DFT results

With PBEsol, we obtain for W5AlN6 (P3m1) (remark: without LO-TO splitting) an ω_max(Γ) of 801 cm-1.

With PBEsol on HSE06 bands + SOC, we obtain for 3R-silver gallium oxide (at 2.5 GPa) an electron mobility averaged over all directions at 300 K of 236.2 cm² V⁻¹ s⁻¹, a 300 K electron mobility parallel to the basal plane of 182.3 cm² V⁻¹ s⁻¹, a μ_e along c at 300 K of 344.0 cm² V⁻¹ s⁻¹, an orientation-averaged mobility of holes at 300 K of 30.62 cm² V⁻¹ s⁻¹, a hole mobility in the ab plane at 300 K of 31.13 cm² V⁻¹ s⁻¹ and a μ_h (∥ c, 300 K) of 29.60 cm² V⁻¹ s⁻¹.

With MACE-MPA-0 (machine-learned potential), we obtain for V2Sn (I4/mmm) (at 3 GPa) a volume per atom of 15.7 Å^3/atom.

Calculations on BaPdIn (P-6m2, #187) with SG4 yield a DOS within ~0.2 eV of E_F of 0.784 states/eV per atom, a Fermi-surface average of v_F of 4.611 10⁵ m/s, a direction-averaged Drude plasma frequency of 4.462 eV, a basal-plane Drude plasma energy ħω_p of 4.851 eV, an intraband plasma frequency ω_p (E ∥ c) of 3.558 eV and an orientation-averaged ρλ product of 15.91 10⁻¹⁶ Ω m².

Calculations on ordered In0.75Ga0.25Te (R3m, #160) with r2SCAN+D3(BJ) (remark: without LO-TO splitting) yield an ω_max(Γ) of 243 cm-1.

With DD-RSH-CAM, we obtain for ZnSnF6 (R-3) (+3% biaxial strain in the (0001) plane) a theoretical minimum direct band gap of 10.79 eV.

With r2SCAN, we obtain for ordered K0.5Na2.5H2F (Cmmm, #65) a direction-averaged optical dielectric constant of 2.478 and a mean long-wavelength refractive index of 1.574.

Calculations on Sr2Mg2HfScPd4 (C222, #21) with PET-OMat-S (machine-learned potential) yield a volume per atom of 23.4 Å^3/atom.

Calculations on Na2NiZnO4 (P2/m, #10) (+2.4% [100] uniaxial strain) with HSE06 yield a wavenumber of the lowest-lying optical phonon at the Brillouin zone centre (negative if imaginary) of 100.6 cm-1.

With TM, we obtain for PbAl2ZrO6 (P-3m1, #164) an electron band mass of 1.55 m_e.

Calculations on K2CuIrH6 (P-3m1, #164) (+0.5% (0001) biaxial strain) with MACE-MPA-0+D3(BJ) (machine-learned potential) (remark: without LO-TO splitting) yield an ω_max(Γ) of 1898 cm-1.

Calculations on PbGe3 (R-3m) with HSEsol yield a DOS within ~0.2 eV of E_F of 0.064 states/eV per atom.

With PBEsol, we obtain for ordered Ta0.5Nb0.5W (F-43m, #216) a density of 16.18 g cm⁻³, a ⟨d_NN⟩ of 2.776 Å, a lattice parameter a of 6.410 Å and an avg. NN distance at the Nb site (8 neighbors) of 2.776 Å.

Calculations on antiperovskite Ca3SnO with LDA yield a maximum zone-centre vibrational frequency of the computational cell of 368.9 cm-1.

With HISS, we obtain for Ba2SeH2 (I4/mmm) (+1% biaxial strain in the (100) plane, other dimensions held) a theoretical minimum direct band gap of 3.224 eV, a ΔE vs. the undeformed cell of 1.406 meV/atom and an average in-plane stress (tensile positive) of 0.918 GPa.

With TASK, we obtain for La2GeMoO8 (I-4, #82) (+1.6% (001) biaxial strain) a theoretical bandgap energy of 3.04 eV.

Calculations on CdHgZn2Te4 (P-42m) with r2SCAN yield an electron band mass of 0.07 m_e.

When unstrained AlP (zincblende, F-43m) is measured, the smallest direct gap is 3.62 eV (300 K, excitonic gap, photoluminescence). With HSE06, we obtain for zinc-blende aluminium phosphide ((111) in-plane biaxial strain of -2.4%, no out-of-plane cell relaxation) a theoretical minimum direct band gap of 4.472 eV.

Calculations on Ni3Rh (Pm-3m, #221) with PET-OMat-S (machine-learned potential) yield a G_Hill of 90.80 GPa, a VRH Young's modulus of 236.3 GPa, an elastic stiffness constant C11 of 267.7 GPa, an elastic stiffness constant C12 of 162.9 GPa, an elastic stiffness constant C44 of 131.2 GPa and a Poisson's ratio (Hill) of 0.301.

With HSE06, we obtain for Ag2CuAl3 (Cmmm, #65) a formation enthalpy of -0.02 eV/atom.

With PBEsol, we obtain for L12 AuNi3 (remark: without LO-TO splitting) an ω_max(Γ) of 257 cm-1.

With HSE06, we obtain for Ca2CuAl7 (P4mm) a DOS within ~0.2 eV of E_F of 0.200 states/eV per atom.

With r2SCAN, we obtain for In5AlAs2Sb4 (P3m1, #156) (+2% (0001) biaxial strain) a volume per atom of 32.9 Å^3/atom.

Calculations on BaCuAs2 (R-3m, #166) (in the BaRhAs2 lattice) with r2SCAN+SOC yield a DOS within ~0.2 eV of E_F of 0.546 states/eV per atom and a Fermi-surface average of v_F of 5.316 10⁵ m/s.